Formula, Space group, Case, Method, Remark, Result
WMoIrCoCu4, No. 38, +0.5% isotropic strain within the (001) plane, PBEsol, -, V/N 13 Å³/atom
HfZr2SiO8, No. 82, -, LDA, doubtful: it includes the strain energy of another functional's geometry, E_form -3.8 eV/atom
Ca4PI5, No. 139, -, GLLB-SC, -, harmonic average of the effective mass of holes over crystal directions 0.946 mₑ
PdO, P42/mmc, on the lattice of NiO, PBE, -, electronic density of states near the Fermi level (within about 0.2 eV) 0.090 states/eV per atom
ordered Sn0.5Si1.5GeC, No. 35, -, PET-MAD-S 1.6 (machine-learned potential), doubtful: it relaxed to a cell whose proportions differ from the given one's by over 8%, V/N 16 Å³/atom
CuAu-I Ga0.5Al0.5As, -, -, GFN1-xTB (tight binding), -, relative energy vs. R3m ordering -4.961 meV per atom
ordered W0.25Mo0.75O3, No. 6, under +1.5% shear between [010] and [100], rev-vdW-DF2, -, calculated smallest direct gap 2.241 eV
α-GeTe, R3m, -, LDA, doubtful: it includes the strain energy of another functional's geometry, relative energy (rocksalt phase = 0) -3.49 meV per atom